Computed values

compound; system; method; remark; result
amorphous InGaZnO4 of low density (5.53 g/cm³); "O atom (bonded to 1 In, 1 Ga and 1 Zn; 3.62 Å from the defect) at an O vacancy (charge 0; the missing O was bonded to 2 In, 1 Ga and 1 Zn; nearest metals Zn at 1.5 Å, Ga at 1.6 Å, In at 2.3 Å, In at 2.6 Å and Zn at 3.8 Å)"; LAK on r²SCAN geometries; "such values missed their lab check; a learned potential made the glass"; ¹⁷O QCC (C_Q) -3.61 MHz
amorphous In-Zn oxide (In:Zn = 1:3); "O atom (bonded to 2 In and 2 Zn; 3.12 Å from the defect) at an O vacancy holding one H (charge +1; as H on metal; the missing O was bonded to 1 In and 3 Zn; nearest metals In at 1.9 Å, Zn at 2.0 Å, Zn at 2.0 Å, Zn at 2.3 Å and Zn at 3.4 Å)"; r2SCAN meta-GGA; "such values missed their lab check; a learned potential made the glass; includes a lasting rearrangement of the glass; the sign means little, as η is near 1"; "¹⁷O QCC (C_Q) -1.74 MHz; asymmetry ηQ of the quadrupole coupling tensor 0.90"